Relaxed structures from a DFT study of these cases:
- MoCl5 adsorbed on a full inhibitor layer of butanethiol (bound by BuSH + NH2* → C4H9S* + NH3; 3.4 per nm²) on Si(100)-(2×1), with one NH2 and one H on each dimer, and every NH2 on the same side of the row
- the reaction Si-H* + MoCl5 → Si-Cl* + MoHCl4 at a full inhibitor layer of butanethiol (bound by BuSH + NH2* → C4H9S* + NH3; 3.4 per nm²) on Si(100)-(2×1), with one NH2 and one H on each dimer, and every NH2 on the same side of the row
- the reaction [C4H9S]* + MoCl5 → Cl* + [C4H9S]MoCl4 at a full inhibitor layer of butanethiol (bound by BuSH + NH2* → C4H9S* + NH3; 3.4 per nm²) on Si(100)-(2×1), with one NH2 and one H on each dimer, and every NH2 on the same side of the row
- MoCl5 adsorbed on a full inhibitor layer of butanethiol (bound by BuSH + NH2* → C4H9S* + NH3; 3.4 per nm²), less one molecule per cell, on Si(100)-(2×1), with one NH2 and one H on each dimer, and every NH2 on the same side of the row
- the reaction N-H* + MoCl5 → N-MoCl4* + HCl at a full inhibitor layer of butanethiol (bound by BuSH + NH2* → C4H9S* + NH3; 3.4 per nm²), less one molecule per cell, on Si(100)-(2×1), with one NH2 and one H on each dimer, and every NH2 on the same side of the row
- the reaction Si-H* + MoCl5 → Si-Cl* + MoHCl4 at a full inhibitor layer of butanethiol (bound by BuSH + NH2* → C4H9S* + NH3; 3.4 per nm²), less one molecule per cell, on Si(100)-(2×1), with one NH2 and one H on each dimer, and every NH2 on the same side of the row
- the reaction [C4H9S]* + MoCl5 → Cl* + [C4H9S]MoCl4 at a full inhibitor layer of butanethiol (bound by BuSH + NH2* → C4H9S* + NH3; 3.4 per nm²), less one molecule per cell, on Si(100)-(2×1), with one NH2 and one H on each dimer, and every NH2 on the same side of the row

They can include metastable forms and reference structures, such as a clean host or a free molecule. Learned potentials proposed many of the starting structures, and made any amorphous part.

A slab (C12Cl4H48MoNS3Si56, net moment 1 μB), relaxed in r2SCAN+rVV10 with the first 32 atoms held:
125
Lattice="10.8715 0 0 0 10.8715 0 0 0 30" pbc="T T F"
H 0.806 0.806 6.005
H 6.239 0.804 6
H 1.912 1.912 6.005
H 7.35 1.914 6
H 3.524 3.524 6.005
H 8.957 3.522 6
H 4.63 4.63 6.005
H 10.068 4.632 6
H 0.804 6.239 6
H 6.242 6.242 6.005
H 7.348 7.348 6.005
H 1.914 7.35 6
H 3.522 8.957 6
H 8.959 8.959 6.005
H 4.632 10.068 6
H 10.066 10.066 6.005
Si 0 0 6.928
Si 5.436 0 6.928
Si 2.718 2.718 6.928
Si 8.154 2.718 6.928
Si 0 5.436 6.928
Si 5.436 5.436 6.928
Si 2.718 8.154 6.928
Si 8.154 8.154 6.928
Si 4.077 1.359 8.287
Si 9.513 1.359 8.287
Si 1.359 4.077 8.287
Si 6.795 4.077 8.287
Si 4.077 6.795 8.287
Si 9.513 6.795 8.287
Si 1.359 9.513 8.287
Si 6.795 9.513 8.287
Si 8.129 0.018 9.637
Si 10.854 2.744 9.639
Si 2.695 5.449 9.639
Si 8.174 5.42 9.647
Si 5.411 8.183 9.638
Si 2.741 10.851 9.644
Si 5.458 2.695 9.651
Si 0.023 8.128 9.651
Si 1.363 1.367 10.919
Si 4.069 4.075 10.93
Si 6.793 6.816 10.919
Si 9.505 9.515 10.921
Si 6.799 1.346 11.08
Si 9.525 4.082 11.073
Si 1.359 6.77 11.079
Si 4.076 9.511 11.08
Si 10.868 0.012 12.223
Si 5.425 5.458 12.223
Si 2.724 2.704 12.265
Si 8.153 8.162 12.257
Si 8.177 2.71 12.451
Si 0.009 5.418 12.502
Si 2.716 8.134 12.461
Si 5.439 10.859 12.488
Si 6.733 4.141 13.644
Si 9.599 1.302 13.736
Si 4.161 6.752 13.749
Si 9.44 6.856 13.734
Si 1.273 9.562 13.669
Si 4.012 1.401 13.75
Si 1.422 3.966 13.776
Si 6.867 9.452 13.763
Si 2.233 0.402 14.936
Si 4.975 3.228 14.888
Si 3.267 4.907 14.907
Si 7.65 5.883 14.904
Si 10.347 8.683 14.906
Si 0.555 2.119 15.017
Si 6.008 7.614 14.972
Si 8.678 10.39 14.96
H 5.423 2.986 16.275
H 7.919 5.488 16.314
H 1.622 7.298 16.32
H 10.695 8.423 16.329
H 2.562 10.741 16.286
Cl 10.762 5.527 16.443
H 3.356 7.64 16.495
H 7.952 2.255 16.637
H 6.527 1.223 16.7
N 0.102 2.546 16.655
H 10.01 2.364 16.925
H 5.736 10.209 16.932
S 2.953 5.417 17.05
C 2.486 7.182 16.969
H 4.148 9.44 17.023
S 5.953 7.825 17.099
S 8.536 10.798 17.062
C 7.484 1.426 17.184
Cl 2.84 2.515 17.225
C 5.157 9.434 17.438
Mo 0.954 3.909 17.738
H 2.32 8.855 18.249
H 6.981 3.88 18.267
H 5.493 2.962 18.417
H 0.107 7.735 18.423
C 2.263 7.765 18.356
C 7.291 1.786 18.65
H 4.655 0.897 18.821
C 6.499 3.078 18.835
C 5.121 9.666 18.942
H 3.255 10.74 18.913
Cl 9.869 3.907 18.981
C 0.95 7.423 19.046
H 3.099 7.474 19.001
H 8.27 1.886 19.126
H 6.785 0.963 19.16
H 0.854 6.339 19.169
C 4.266 0 19.313
H 6.145 9.79 19.31
H 4.727 8.776 19.441
Cl 1.993 3.906 19.84
C 6.39 3.479 20.3
H 0.947 9.162 20.341
H 5.816 4.4 20.41
C 0.864 8.075 20.418
H 7.378 3.639 20.737
C 4.195 0.22 20.817
H 5.885 2.704 20.881
H 10.789 7.843 20.906
H 3.608 1.107 21.057
H 1.67 7.722 21.066
H 5.193 0.348 21.243
H 3.733 10.235 21.313

A slab (C12H49NS3Si56), relaxed in r2SCAN+rVV10 with the first 32 atoms held:
121
Lattice="10.8715 0 0 0 10.8715 0 0 0 27.5" pbc="T T F"
H 0.806 0.806 6.005
H 6.239 0.804 6
H 1.912 1.912 6.005
H 7.35 1.914 6
H 3.524 3.524 6.005
H 8.957 3.522 6
H 4.63 4.63 6.005
H 10.068 4.632 6
H 0.804 6.239 6
H 6.242 6.242 6.005
H 7.348 7.348 6.005
H 1.914 7.35 6
H 3.522 8.957 6
H 8.959 8.959 6.005
H 4.632 10.068 6
H 10.066 10.066 6.005
Si 0 0 6.928
Si 5.436 0 6.928
Si 2.718 2.718 6.928
Si 8.154 2.718 6.928
Si 0 5.436 6.928
Si 5.436 5.436 6.928
Si 2.718 8.154 6.928
Si 8.154 8.154 6.928
Si 4.077 1.359 8.287
Si 9.513 1.359 8.287
Si 1.359 4.077 8.287
Si 6.795 4.077 8.287
Si 4.077 6.795 8.287
Si 9.513 6.795 8.287
Si 1.359 9.513 8.287
Si 6.795 9.513 8.287
Si 8.132 0.023 9.647
Si 5.457 2.696 9.646
Si 10.847 2.742 9.638
Si 8.173 5.417 9.646
Si 2.695 5.458 9.647
Si 0.022 8.132 9.646
Si 5.415 8.175 9.64
Si 2.744 10.846 9.643
Si 1.359 1.362 10.907
Si 4.075 4.076 10.926
Si 6.791 6.799 10.925
Si 9.514 9.515 10.926
Si 6.795 1.36 11.085
Si 9.513 4.077 11.076
Si 1.358 6.794 11.085
Si 4.085 9.506 11.079
Si 0.011 0.006 12.232
Si 2.713 2.71 12.234
Si 5.433 5.438 12.245
Si 8.151 8.158 12.245
Si 8.161 2.721 12.479
Si 10.87 5.428 12.48
Si 2.73 8.145 12.479
Si 5.445 10.861 12.48
Si 9.599 1.297 13.723
Si 3.996 1.407 13.709
Si 1.422 3.992 13.728
Si 6.732 4.156 13.727
Si 4.151 6.72 13.748
Si 9.433 6.856 13.725
Si 1.314 9.594 13.707
Si 6.868 9.438 13.75
Si 2.206 0.512 14.945
Si 4.933 3.2 14.894
Si 3.239 4.887 14.94
Si 10.391 8.656 14.888
Si 8.708 10.351 14.933
Si 0.488 2.23 14.983
Si 7.645 5.945 14.97
Si 5.924 7.663 14.981
H 2.589 0.129 16.339
H 5.237 2.853 16.308
H 10.731 8.352 16.304
H 7.641 1.946 16.413
H 8.049 5.539 16.35
H 0.738 5.913 16.431
N 10.838 2.752 16.554
S 5.249 8.374 16.901
H 6.419 0.825 17.049
H 1.846 7.184 16.99
H 10.376 2.039 17.108
H 0.678 3.218 17.108
S 2.891 5.015 17.06
S 8.61 10.701 17.052
C 7.426 1.221 17.204
C 1.477 6.176 17.194
H 6.8 3.783 17.948
H 5.872 6.293 17.946
H 7.24 7.432 17.891
H 9.786 6.756 17.97
C 6.173 7.331 18.101
C 7.563 1.873 18.572
H 5.582 2.722 18.623
C 0.861 6.08 18.583
H 10.816 8.033 18.584
H 8.596 2.213 18.709
C 6.617 3.057 18.748
C 10.52 6.992 18.75
H 0.561 5.043 18.773
H 5.771 9.904 19.23
H 1.618 6.327 19.335
H 7.374 1.128 19.352
C 5.87 7.776 19.523
H 7.38 9.301 19.543
H 4.796 7.675 19.72
C 6.332 9.193 19.844
C 6.778 3.734 20.101
C 9.874 6.853 20.122
H 7.795 4.115 20.23
H 6.09 4.575 20.207
H 6.377 7.073 20.196
H 9.005 7.507 20.217
H 9.542 5.827 20.297
H 6.58 3.036 20.918
H 10.577 7.114 20.917
C 6.172 9.535 21.318
H 6.499 10.555 21.53
H 5.129 9.448 21.632
H 6.762 8.86 21.943

A slab (C12Cl5H49MoNS3Si56, net moment 1 μB), relaxed in r2SCAN+rVV10 with the first 32 atoms held:
127
Lattice="10.8715 0 0 0 10.8715 0 0 0 30" pbc="T T F"
H 0.806 0.806 6.005
H 6.239 0.804 6
H 1.912 1.912 6.005
H 7.35 1.914 6
H 3.524 3.524 6.005
H 8.957 3.522 6
H 4.63 4.63 6.005
H 10.068 4.632 6
H 0.804 6.239 6
H 6.242 6.242 6.005
H 7.348 7.348 6.005
H 1.914 7.35 6
H 3.522 8.957 6
H 8.959 8.959 6.005
H 4.632 10.068 6
H 10.066 10.066 6.005
Si 0 0 6.928
Si 5.436 0 6.928
Si 2.718 2.718 6.928
Si 8.154 2.718 6.928
Si 0 5.436 6.928
Si 5.436 5.436 6.928
Si 2.718 8.154 6.928
Si 8.154 8.154 6.928
Si 4.077 1.359 8.287
Si 9.513 1.359 8.287
Si 1.359 4.077 8.287
Si 6.795 4.077 8.287
Si 4.077 6.795 8.287
Si 9.513 6.795 8.287
Si 1.359 9.513 8.287
Si 6.795 9.513 8.287
Si 8.127 0.025 9.64
Si 10.847 2.745 9.636
Si 8.17 5.419 9.645
Si 2.699 5.451 9.646
Si 0.024 8.132 9.647
Si 5.415 8.174 9.64
Si 2.746 10.844 9.641
Si 5.455 2.697 9.651
Si 1.365 1.366 10.899
Si 4.075 4.075 10.942
Si 6.785 6.797 10.929
Si 9.504 9.515 10.916
Si 6.792 1.355 11.084
Si 9.511 4.079 11.072
Si 1.367 6.79 11.08
Si 4.086 9.506 11.079
Si 10.869 0.023 12.208
Si 8.146 8.16 12.241
Si 2.71 2.701 12.252
Si 5.427 5.446 12.265
Si 8.153 2.723 12.47
Si 0.004 5.428 12.47
Si 2.744 8.134 12.479
Si 5.449 10.849 12.487
Si 9.595 1.309 13.71
Si 4.019 1.406 13.729
Si 1.424 4.002 13.733
Si 6.73 4.15 13.728
Si 9.442 6.86 13.703
Si 1.288 9.578 13.656
Si 4.16 6.73 13.791
Si 6.869 9.429 13.76
Si 2.16 0.515 14.861
Si 4.935 3.21 14.923
Si 7.676 5.929 14.947
Si 10.38 8.663 14.878
Si 8.705 10.367 14.916
Si 0.468 2.253 14.987
Si 3.232 4.889 14.971
Si 5.965 7.644 15.024
H 5.249 2.867 16.336
H 8.121 5.526 16.311
H 10.747 8.362 16.285
H 8.067 2.16 16.381
H 0.768 6.047 16.516
N 0.026 2.745 16.581
Cl 2.584 10.57 16.789
H 6.635 1.25 16.916
H 2.007 7.239 16.973
S 5.347 8.185 17.007
S 8.637 10.774 17.011
C 7.683 1.464 17.136
H 0.728 3.289 17.074
S 2.869 4.993 17.084
H 10.527 2.022 17.191
C 1.564 6.273 17.233
H 7.651 7.985 17.727
H 8.054 4.107 17.986
H 6.736 6.478 17.985
C 6.708 7.563 18.083
H 6.385 3.614 18.212
H 9.968 7.122 18.179
H 2.108 1.698 18.364
C 7.845 2.048 18.533
H 0.322 8.324 18.542
C 7.395 3.503 18.62
C 1.022 6.289 18.655
H 8.894 1.993 18.836
C 10.808 7.345 18.848
H 0.622 5.3 18.906
Cl 4.464 1.732 19.02
H 5.923 10.015 19.135
H 7.286 1.436 19.248
H 1.847 6.478 19.352
C 6.453 7.967 19.529
H 7.608 9.77 19.529
Mo 2.541 0.648 19.582
Cl 0.254 0.661 19.575
Cl 2.998 9.324 19.62
H 5.461 7.617 19.837
C 6.593 9.46 19.799
C 7.431 4.016 20.053
H 7.139 5.066 20.111
H 7.176 7.422 20.148
C 10.317 7.422 20.287
H 9.558 8.199 20.401
H 8.435 3.921 20.477
H 9.882 6.472 20.608
H 6.748 3.446 20.686
H 0.267 7.66 20.967
C 6.31 9.823 21.25
H 6.398 0.027 21.415
H 5.3 9.525 21.542
Cl 2.637 1.341 21.712
H 7.01 9.324 21.924

A slab (C12ClH48NS3Si56), relaxed in r2SCAN+rVV10 with the first 32 atoms held:
121
Lattice="10.8715 0 0 0 10.8715 0 0 0 30" pbc="T T F"
H 0.806 0.806 6.005
H 6.239 0.804 6
H 1.912 1.912 6.005
H 7.35 1.914 6
H 3.524 3.524 6.005
H 8.957 3.522 6
H 4.63 4.63 6.005
H 10.068 4.632 6
H 0.804 6.239 6
H 6.242 6.242 6.005
H 7.348 7.348 6.005
H 1.914 7.35 6
H 3.522 8.957 6
H 8.959 8.959 6.005
H 4.632 10.068 6
H 10.066 10.066 6.005
Si 0 0 6.928
Si 5.436 0 6.928
Si 2.718 2.718 6.928
Si 8.154 2.718 6.928
Si 0 5.436 6.928
Si 5.436 5.436 6.928
Si 2.718 8.154 6.928
Si 8.154 8.154 6.928
Si 4.077 1.359 8.287
Si 9.513 1.359 8.287
Si 1.359 4.077 8.287
Si 6.795 4.077 8.287
Si 4.077 6.795 8.287
Si 9.513 6.795 8.287
Si 1.359 9.513 8.287
Si 6.795 9.513 8.287
Si 8.133 0.022 9.646
Si 5.456 2.696 9.647
Si 10.846 2.744 9.637
Si 8.172 5.418 9.646
Si 2.696 5.456 9.646
Si 0.023 8.134 9.647
Si 5.415 8.174 9.64
Si 2.745 10.845 9.644
Si 1.358 1.363 10.905
Si 4.075 4.077 10.93
Si 6.79 6.799 10.928
Si 9.514 9.516 10.928
Si 6.794 1.356 11.082
Si 9.511 4.078 11.075
Si 1.362 6.795 11.082
Si 4.086 9.505 11.079
Si 0.01 0.013 12.233
Si 2.706 2.712 12.236
Si 8.149 8.16 12.248
Si 5.431 5.44 12.251
Si 8.154 2.72 12.473
Si -0.001 5.434 12.473
Si 2.738 8.14 12.48
Si 5.451 10.853 12.481
Si 9.589 1.302 13.721
Si 4.006 1.408 13.701
Si 1.42 4.006 13.727
Si 6.73 4.151 13.725
Si 9.437 6.859 13.719
Si 1.311 9.584 13.699
Si 4.158 6.722 13.763
Si 6.87 9.433 13.763
Si 2.185 0.533 14.902
Si 4.93 3.199 14.898
Si 10.39 8.658 14.89
Si 8.709 10.354 14.939
Si 0.471 2.25 14.97
Si 3.238 4.887 14.95
Si 7.659 5.931 14.964
Si 5.941 7.649 15.002
H 5.234 2.838 16.307
H 8.08 5.52 16.337
H 10.742 8.351 16.3
H 7.619 1.937 16.402
H 0.779 6.005 16.477
N 10.864 2.733 16.562
Cl 2.666 0.05 16.881
H 1.969 7.228 16.978
S 5.283 8.281 16.951
H 6.41 0.812 17.059
H 10.432 2.001 17.118
H 0.716 3.197 17.103
S 2.899 5.009 17.067
S 8.612 10.707 17.055
C 7.415 1.218 17.203
C 1.553 6.244 17.213
H 7.427 7.61 17.847
H 6.762 3.777 17.911
H 6.227 6.299 17.949
H 9.932 7.015 18.062
C 6.391 7.367 18.099
C 7.556 1.889 18.561
H 5.565 2.712 18.621
C 0.975 6.211 18.621
H 0.206 8.224 18.603
H 8.587 2.242 18.684
C 6.597 3.064 18.727
H 0.61 5.201 18.838
C 10.71 7.213 18.808
H 5.745 9.866 19.245
H 1.772 6.417 19.344
H 7.38 1.152 19.352
C 6.088 7.762 19.536
H 7.414 9.446 19.556
H 5.041 7.53 19.766
C 6.384 9.222 19.857
C 6.765 3.771 20.065
H 7.775 4.178 20.169
H 6.059 4.596 20.165
H 6.698 7.121 20.183
C 10.105 7.158 20.204
H 9.308 7.895 20.316
H 9.682 6.172 20.411
H 6.597 3.084 20.898
H 10.858 7.363 20.969
C 6.188 9.542 21.332
H 6.401 10.591 21.547
H 5.161 9.341 21.645
H 6.848 8.934 21.957

A slab (C12Cl5H49MoNS3Si56, net moment 1 μB), relaxed in r2SCAN+rVV10 with the first 32 atoms held:
127
Lattice="10.8715 0 0 0 10.8715 0 0 0 30" pbc="T T F"
H 0.806 0.806 6.005
H 6.239 0.804 6
H 1.912 1.912 6.005
H 7.35 1.914 6
H 3.524 3.524 6.005
H 8.957 3.522 6
H 4.63 4.63 6.005
H 10.068 4.632 6
H 0.804 6.239 6
H 6.242 6.242 6.005
H 7.348 7.348 6.005
H 1.914 7.35 6
H 3.522 8.957 6
H 8.959 8.959 6.005
H 4.632 10.068 6
H 10.066 10.066 6.005
Si 0 0 6.928
Si 5.436 0 6.928
Si 2.718 2.718 6.928
Si 8.154 2.718 6.928
Si 0 5.436 6.928
Si 5.436 5.436 6.928
Si 2.718 8.154 6.928
Si 8.154 8.154 6.928
Si 4.077 1.359 8.287
Si 9.513 1.359 8.287
Si 1.359 4.077 8.287
Si 6.795 4.077 8.287
Si 4.077 6.795 8.287
Si 9.513 6.795 8.287
Si 1.359 9.513 8.287
Si 6.795 9.513 8.287
Si 8.133 0.02 9.644
Si 5.455 2.699 9.644
Si 10.851 2.74 9.646
Si 8.172 5.418 9.645
Si 2.696 5.462 9.647
Si 0.024 8.131 9.646
Si 5.409 8.175 9.648
Si 2.742 10.844 9.641
Si 1.366 1.354 10.914
Si 4.078 4.085 10.924
Si 6.786 6.793 10.927
Si 9.515 9.513 10.922
Si 6.791 1.354 11.072
Si 9.519 4.09 11.076
Si 1.365 6.801 11.087
Si 4.062 9.498 11.087
Si 2.725 2.714 12.231
Si 8.154 8.15 12.239
Si 0.022 10.857 12.238
Si 5.431 5.44 12.264
Si 8.156 2.721 12.454
Si 0.011 5.447 12.489
Si 2.714 8.144 12.523
Si 5.425 10.861 12.468
Si 9.606 1.311 13.676
Si 3.999 1.412 13.712
Si 1.435 3.996 13.715
Si 6.74 4.135 13.719
Si 9.444 6.879 13.735
Si 6.844 9.429 13.714
Si 4.15 6.715 13.785
Si 1.28 9.587 13.772
Si 2.192 0.544 14.942
Si 4.976 3.168 14.93
Si 7.681 5.903 14.947
Si 8.632 10.416 14.875
Si 0.471 2.25 14.974
Si 3.264 4.848 14.967
Si 5.993 7.613 14.996
Si 10.319 8.691 14.974
H 2.593 0.225 16.336
H 5.343 2.801 16.329
H 8.06 5.539 16.346
H 10.595 8.334 16.39
N 10.803 2.798 16.515
H 0.637 5.805 16.476
H 5.231 10.236 16.507
H 1.804 7.142 16.59
Cl 8.016 0.315 16.719
H 3.805 9.298 17.005
H 10.229 2.17 17.066
H 0.633 3.225 17.11
S 2.852 5.027 17.052
C 1.459 6.222 17.069
S 5.821 7.968 17.086
C 4.85 9.515 17.237
H 4.86 1.262 18.137
Cl 0.782 10.148 18.308
H 0.241 7.272 18.444
H 3.314 0.523 18.519
H 6.317 5.17 18.502
C 1.015 6.5 18.496
H 10.499 4.869 18.669
C 4.997 10.052 18.654
C 4.365 0.56 18.819
H 5.164 3.876 18.827
H 8.324 3.579 18.87
H 6.061 10.105 18.91
H 7.135 2.298 19.022
H 1.846 6.941 19.057
Cl 8.814 8.71 19.114
C 0.464 5.29 19.24
H 1.227 4.505 19.296
C 5.789 4.639 19.298
H 4.54 9.349 19.358
C 7.709 3.035 19.596
S 9.896 1.413 19.685
H 5.125 5.358 19.781
Mo 10.217 10.12 20.186
C 4.466 1.061 20.253
C 6.761 4.013 20.286
H 4.054 2.067 20.354
H 5.507 1.086 20.588
C 8.592 2.305 20.599
C 0.007 5.658 20.646
H 10.054 6.374 20.618
H 7.349 4.791 20.783
H 3.918 0.406 20.932
H 6.208 3.49 21.073
H 8.03 1.604 21.212
H 10.542 4.78 21.201
H 0.82 6.115 21.215
H 9.109 3.007 21.259
Cl 1.121 9.641 21.507
Cl 8.814 10.169 22.033

A slab (C8ClH40NS2Si56), relaxed in r2SCAN+rVV10 with the first 32 atoms held:
108
Lattice="10.8715 0 0 0 10.8715 0 0 0 30" pbc="T T F"
H 0.806 0.806 6.005
H 6.239 0.804 6
H 1.912 1.912 6.005
H 7.35 1.914 6
H 3.524 3.524 6.005
H 8.957 3.522 6
H 4.63 4.63 6.005
H 10.068 4.632 6
H 0.804 6.239 6
H 6.242 6.242 6.005
H 7.348 7.348 6.005
H 1.914 7.35 6
H 3.522 8.957 6
H 8.959 8.959 6.005
H 4.632 10.068 6
H 10.066 10.066 6.005
Si 0 0 6.928
Si 5.436 0 6.928
Si 2.718 2.718 6.928
Si 8.154 2.718 6.928
Si 0 5.436 6.928
Si 5.436 5.436 6.928
Si 2.718 8.154 6.928
Si 8.154 8.154 6.928
Si 4.077 1.359 8.287
Si 9.513 1.359 8.287
Si 1.359 4.077 8.287
Si 6.795 4.077 8.287
Si 4.077 6.795 8.287
Si 9.513 6.795 8.287
Si 1.359 9.513 8.287
Si 6.795 9.513 8.287
Si 8.13 0.021 9.642
Si 5.455 2.698 9.644
Si 10.85 2.742 9.641
Si 8.172 5.42 9.646
Si 2.696 5.459 9.646
Si 0.024 8.131 9.645
Si 5.413 8.175 9.645
Si 2.744 10.843 9.643
Si 1.367 1.36 10.91
Si 4.079 4.082 10.928
Si 6.79 6.8 10.933
Si 9.511 9.512 10.919
Si 6.785 1.35 11.074
Si 9.518 4.087 11.073
Si 1.366 6.801 11.085
Si 4.072 9.498 11.088
Si 2.727 2.707 12.235
Si 0.014 10.866 12.222
Si 5.43 5.443 12.258
Si 8.159 8.155 12.251
Si 8.15 2.72 12.445
Si 0.013 5.441 12.476
Si 2.725 8.14 12.51
Si 5.427 10.858 12.48
Si 9.597 1.314 13.673
Si 3.994 1.403 13.731
Si 1.445 4.008 13.71
Si 6.734 4.133 13.706
Si 9.449 6.861 13.733
Si 6.852 9.435 13.742
Si 1.289 9.593 13.732
Si 4.16 6.719 13.79
Si 2.157 0.547 14.936
Si 0.452 2.277 14.948
Si 4.965 3.176 14.92
Si 7.678 5.893 14.941
Si 10.344 8.687 14.924
Si 8.67 10.402 14.877
Si 3.261 4.864 14.964
Si 6 7.61 14.989
H 1.608 6.978 16.136
H 2.482 0.185 16.346
H 5.351 2.828 16.318
H 8.042 5.522 16.34
H 10.637 8.407 16.356
N 10.765 2.863 16.465
H 5.547 10.323 16.466
Cl 8.261 0.161 16.843
H 3.987 9.559 16.812
H 10.175 2.288 17.049
H 0.508 3.457 17.007
S 2.86 5.129 17.055
C 2.153 6.825 17.071
H 3.003 7.509 17.098
S 5.823 8.006 17.083
C 5.021 9.651 17.15
H 10.484 6.085 17.182
H 5.099 1.369 17.968
C 10.838 6.17 18.217
C 1.22 7.042 18.25
H 0.925 8.098 18.232
H 3.506 0.76 18.361
H 0.223 5.154 18.531
C 5.09 10.184 18.572
C 4.554 0.736 18.676
H 9.398 7.701 18.74
H 6.132 10.159 18.909
H 8.848 6.062 19.084
C 9.72 6.718 19.093
H 1.763 6.893 19.189
H 4.53 9.52 19.24
C 4.686 1.309 20.08
H 4.31 2.332 20.125
H 10.049 6.825 20.129
H 5.731 1.322 20.399
H 4.126 0.713 20.804
